r²SCAN with half a core hole predicts that an O atom (neighbours Ga at 1.87 Å (which has 4 O), In at 2.03 Å (5 O), In at 2.19 Å (5 O); 2.39 Å from the defect) at an O vacancy (charge +2; the missing O was bonded to 1 In and 2 Zn; nearest metals Zn at 2.2 Å, In at 2.4 Å, Zn at 3.0 Å, Ga at 3.1 Å and Ga at 3.2 Å) in InGaZnO4 (amorphous, low density, 5.24 g/cm³) (1 eV broadening, energy scale calibrated to ZnO's measured peak) (remark: such values missed their lab check; a learned potential made the glass) has an O K-edge XANES onset energy at σ = 0.25 Mb of 530.85 eV, an O K-edge XAS centroid (528–548 eV) of 538.38 eV, an energy of the 1st of 3 peaks in the oxygen K-edge X-ray absorption spectrum of 532.8 eV, a position of the 2nd of 3 oxygen K-edge absorption peaks of 537.3 eV and an E_peak (O K-edge absorption, peak 3 of 3) of 539.4 eV. r²SCAN with half a core hole gives an O atom (neighbours In at 2.11 Å (which has 5 O), In at 2.18 Å (5 O), In at 2.27 Å (6 O), In at 2.27 Å (6 O); 2.71 Å from the defect) at an O vacancy (charge 0; the missing O was bonded to 4 In; nearest metals In at 2.0 Å, In at 2.1 Å, In at 2.3 Å, In at 2.8 Å and In at 3.4 Å) in amorphous In2O3 (1 eV broadening, energy scale calibrated to ZnO's measured peak) (remark: such values missed their lab check; a learned potential made the glass; the structure isn't a minimum in HSE06; it may ionize in a larger cell) an O K-edge XANES onset energy at σ = 0.25 Mb of 531.00 eV, an O K-edge XAS centroid (528–548 eV) of 537.98 eV, an energy of the 1st of 2 peaks in the oxygen K-edge X-ray absorption spectrum of 533.7 eV and a position of the 2nd of 2 oxygen K-edge absorption peaks of 539.2 eV. r²SCAN with a full core hole gives an O atom (neighbours Ga at 1.86 Å (which has 4 O), Ga at 1.90 Å (4 O), Ga at 2.09 Å (5 O)) in amorphous 2:3:1 indium-gallium-zinc oxide (defect-free, quenched sample 7, 1 eV broadening, energy scale calibrated to ZnO's measured peak) (remark: such values missed their lab check; a learned potential made the glass) an O K-edge XANES onset energy at σ = 0.25 Mb of 532.80 eV, an O K-edge XAS centroid (528–548 eV) of 538.37 eV, an energy of the 1st of 3 peaks in the oxygen K-edge X-ray absorption spectrum of 534.8 eV, a position of the 2nd of 3 oxygen K-edge absorption peaks of 537.5 eV and an E_peak (O K-edge absorption, peak 3 of 3) of 541.4 eV. r²SCAN with a full core hole predicts that an O atom (neighbours Zn at 1.93 Å (which has 4 O), Zn at 1.94 Å (4 O), Zn at 1.94 Å (4 O), In at 2.26 Å (6 O)) in amorphous ternary oxide containing indium and zinc in a mole ratio of 1 to 3 (defect-free, quenched sample 5, 1 eV broadening, energy scale calibrated to ZnO's measured peak) (remark: such values missed their lab check; a learned potential made the glass) has an O K-edge XANES onset energy at σ = 0.25 Mb of 532.01 eV, an O K-edge XAS centroid (528–548 eV) of 538.80 eV, an energy of the 1st of 3 peaks in the oxygen K-edge X-ray absorption spectrum of 533.5 eV, a position of the 2nd of 3 oxygen K-edge absorption peaks of 538.2 eV and an E_peak (O K-edge absorption, peak 3 of 3) of 541.7 eV. r²SCAN with half a core hole gives an O atom (neighbours Ga at 1.96 Å (which has 5 O), In at 2.02 Å (5 O), In at 2.09 Å (6 O)) in amorphous 3:2:1 indium-gallium-zinc oxide (defect-free, quenched sample 1, 1 eV broadening, energy scale calibrated to ZnO's measured peak) (remark: such values missed their lab check; a learned potential made the glass) an O K-edge XANES onset energy at σ = 0.25 Mb of 531.48 eV, an O K-edge XAS centroid (528–548 eV) of 538.88 eV, an energy of the 1st of 3 peaks in the oxygen K-edge X-ray absorption spectrum of 533.4 eV, a position of the 2nd of 3 oxygen K-edge absorption peaks of 534.9 eV and an E_peak (O K-edge absorption, peak 3 of 3) of 538.9 eV. LAK with a full core hole on r²SCAN geometries gives an O atom (neighbours Zn at 1.94 Å (which has 4 O), Zn at 1.94 Å (5 O), Zn at 2.10 Å (4 O), In at 2.19 Å (6 O)) in amorphous In-Ga-Zn oxide (In:Ga:Zn = 2:1:3) (defect-free, quenched sample 6, 1 eV broadening, energy scale calibrated to ZnO's measured peak) (remark: such values missed their lab check; a learned potential made the glass) an O K-edge XANES onset energy at σ = 0.25 Mb of 531.79 eV, an O K-edge XAS centroid (528–548 eV) of 538.78 eV, an energy of the 1st of 2 peaks in the oxygen K-edge X-ray absorption spectrum of 533.6 eV and a position of the 2nd of 2 oxygen K-edge absorption peaks of 536.9 eV. LAK with a full core hole on r²SCAN geometries gives an O atom (neighbours Ga at 1.91 Å (which has 3 O), Zn at 1.94 Å (4 O), Zn at 2.11 Å (4 O), Zn at 2.13 Å (4 O); 2.37 Å from the defect) at an O vacancy (charge 0; the missing O was bonded to 2 Ga and 1 Zn; nearest metals Ga at 1.4 Å, Ga at 1.5 Å, Zn at 2.1 Å, Zn at 3.1 Å and Ga at 3.1 Å) in amorphous ternary oxide containing gallium and zinc in a mole ratio of 2 to 1 (1 eV broadening, energy scale calibrated to ZnO's measured peak) (remark: such values missed their lab check; a learned potential made the glass) an O K-edge XANES onset energy at σ = 0.25 Mb of 531.91 eV, an O K-edge XAS centroid (528–548 eV) of 538.62 eV, an energy of the 1st of 2 peaks in the oxygen K-edge X-ray absorption spectrum of 535.6 eV and a position of the 2nd of 2 oxygen K-edge absorption peaks of 545.7 eV. LAK with a full core hole on r²SCAN geometries gives an O atom (neighbours Zn at 1.91 Å (which has 4 O), In at 2.09 Å (5 O), In at 2.10 Å (5 O); 1.72 Å from the defect) at an O vacancy (charge +2; the missing O was bonded to 3 In and 1 Zn; nearest metals Zn at 2.4 Å, In at 2.4 Å, In at 2.5 Å, In at 2.7 Å and In at 2.9 Å) in amorphous In-Ga-Zn oxide (In:Ga:Zn = 1:3:6) (1 eV broadening, energy scale calibrated to ZnO's measured peak) (remark: such values missed their lab check; a learned potential made the glass; includes a lasting rearrangement of the glass) an O K-edge XANES onset energy at σ = 0.25 Mb of 531.17 eV, an O K-edge XAS centroid (528–548 eV) of 538.45 eV, an energy of the 1st of 2 peaks in the oxygen K-edge X-ray absorption spectrum of 533.2 eV and a position of the 2nd of 2 oxygen K-edge absorption peaks of 541.1 eV. r²SCAN with a full core hole predicts that an O atom (neighbours Zn at 1.87 Å (which has 4 O), Zn at 2.01 Å (4 O), Zn at 2.01 Å (4 O), Zn at 2.08 Å (4 O)) in amorphous ternary oxide containing gallium and zinc in a mole ratio of 1 to 1 (defect-free, quenched sample 8, rearranged to a lower form, 1 eV broadening, energy scale calibrated to ZnO's measured peak) (remark: such values missed their lab check; a learned potential made the glass) has an O K-edge XANES onset energy at σ = 0.25 Mb of 532.03 eV, an O K-edge XAS centroid (528–548 eV) of 538.83 eV, an energy of the 1st of 3 peaks in the oxygen K-edge X-ray absorption spectrum of 535.0 eV, a position of the 2nd of 3 oxygen K-edge absorption peaks of 538.2 eV and an E_peak (O K-edge absorption, peak 3 of 3) of 544.6 eV. r²SCAN with a full core hole predicts that an O atom (neighbours Zn at 1.92 Å (which has 4 O), In at 2.08 Å (5 O), Zn at 2.14 Å (4 O), In at 2.20 Å (6 O)) in amorphous ternary oxide containing indium and zinc in a mole ratio of 1 to 2 (defect-free, quenched sample 2, 1 eV broadening, energy scale calibrated to ZnO's measured peak) (remark: such values missed their lab check; a learned potential made the glass) has an O K-edge XANES onset energy at σ = 0.25 Mb of 531.60 eV, an O K-edge XAS centroid (528–548 eV) of 538.58 eV, an energy of the 1st of 4 peaks in the oxygen K-edge X-ray absorption spectrum of 533.7 eV, a position of the 2nd of 4 oxygen K-edge absorption peaks of 536.2 eV, an E_peak (O K-edge absorption, peak 3 of 4) of 538.7 eV and an O K-edge XAS peak position (4th of 4 peaks) of 543.1 eV. r²SCAN with half a core hole gives a random O atom in amorphous 1:4:1 indium-gallium-zinc oxide (defect-free) (remark: such values missed their lab check; a learned potential made the glass) a mean E_onset at the O K edge (3 sites bonded to 3 Ga + 1 Zn, threshold 0.25 Mb, broadening 1 eV, calibrated to expt. ZnO peak) of 532.82 eV, a mean E_onset at the O K edge (15 sites bonded to 1 In + 2 Ga, threshold 0.25 Mb, broadening 1 eV, calibrated to expt. ZnO peak) of 532.29 eV, an onset energy E_onset of the O K absorption edge at 0.25 Mb (average of the 3 sites with a first coordination shell of 1 In, 2 Ga and 1 Zn, 1 eV broadening, calibrated against the measured ZnO peak) of 532.76 eV, an onset energy E_onset of the O K absorption edge at 0.25 Mb (average of the 4 sites with a first coordination shell of 1 In, 1 Ga and 1 Zn, 1 eV broadening, calibrated against the measured ZnO peak) of 531.91 eV, an O K-edge XAS centroid (528–548 eV, 1 eV broadening, calibrated to the measured ZnO peak, averaged over 64 sites) of 539.12 eV and a centre of gravity of the oxygen K-edge X-ray absorption from 528 to 548 eV, with 1 eV broadening and the energy scale set by the measured ZnO peak, smallest of 64 site values of 538.60 eV. r²SCAN with a full core hole predicts that an O atom (neighbours Ga at 1.84 Å (which has 4 O), Zn at 2.03 Å (5 O), Zn at 2.04 Å (5 O), Zn at 2.04 Å (4 O)) in amorphous Ga-Zn oxide (Ga:Zn = 1:2) (defect-free, quenched sample 1, 1 eV broadening, energy scale calibrated to ZnO's measured peak) (remark: such values missed their lab check; a learned potential made the glass) has an O K-edge XANES onset energy at σ = 0.25 Mb of 532.47 eV, an O K-edge XAS centroid (528–548 eV) of 538.71 eV, an energy of the 1st of 2 peaks in the oxygen K-edge X-ray absorption spectrum of 536.9 eV and a position of the 2nd of 2 oxygen K-edge absorption peaks of 541.5 eV. r²SCAN with half a core hole predicts that an O atom (neighbours Ga at 1.82 Å (which has 4 O), In at 2.06 Å (5 O), Zn at 2.11 Å (5 O)) in amorphous 4:2:3 indium-gallium-zinc oxide (defect-free, quenched sample 6, 1 eV broadening, energy scale calibrated to ZnO's measured peak) (remark: such values missed their lab check; a learned potential made the glass) has an O K-edge XANES onset energy at σ = 0.25 Mb of 531.41 eV, an O K-edge XAS centroid (528–548 eV) of 538.88 eV, an energy of the 1st of 4 peaks in the oxygen K-edge X-ray absorption spectrum of 533.8 eV, a position of the 2nd of 4 oxygen K-edge absorption peaks of 535.4 eV, an E_peak (O K-edge absorption, peak 3 of 4) of 537.6 eV and an O K-edge XAS peak position (4th of 4 peaks) of 545.4 eV. r²SCAN with half a core hole predicts that the mean spectrum of 8 random O atoms in amorphous 1:1:4 indium-gallium-zinc oxide (defect-free, quenched sample 5, 1 eV broadening, energy scale calibrated to ZnO's measured peak) (remark: such values missed their lab check; a learned potential made the glass) has an O K-edge XANES onset energy at σ = 0.25 Mb of 531.88 eV, an O K-edge XAS centroid (528–548 eV) of 538.84 eV and an O K-edge absorption peak energy (single peak) of 536.8 eV. LAK with a full core hole on r²SCAN geometries gives the mean spectrum of 8 random O atoms in amorphous Ga-Zn oxide (Ga:Zn = 5:1) (defect-free, quenched sample 1, 1 eV broadening, energy scale calibrated to ZnO's measured peak) (remark: such values missed their lab check; a learned potential made the glass) an O K-edge XANES onset energy at σ = 0.25 Mb of 532.69 eV, an O K-edge XAS centroid (528–548 eV) of 538.77 eV and an O K-edge absorption peak energy (single peak) of 534.7 eV. r²SCAN with half a core hole gives an O atom (neighbours Ga at 1.88 Å (which has 4 O), In at 2.20 Å (5 O), In at 2.22 Å (6 O), In at 2.32 Å (6 O)) in amorphous In-Ga-Zn oxide (In:Ga:Zn = 4:1:1) (defect-free, quenched sample 7, 1 eV broadening, energy scale calibrated to ZnO's measured peak) (remark: such values missed their lab check; a learned potential made the glass) an O K-edge XANES onset energy at σ = 0.25 Mb of 532.42 eV, an O K-edge XAS centroid (528–548 eV) of 538.51 eV, an energy of the 1st of 3 peaks in the oxygen K-edge X-ray absorption spectrum of 534.1 eV, a position of the 2nd of 3 oxygen K-edge absorption peaks of 537.2 eV and an E_peak (O K-edge absorption, peak 3 of 3) of 540.4 eV.